DFT results

| Crystal | System | Functional | Energy of mixing from Al2TeSe and Ga2TeSe as such sheets [meV/atom] |
|---|---|---|---|
| Al3GaTe2Se2 | sheet | PET-OMAD-S (machine-learned potential) | 9.487 |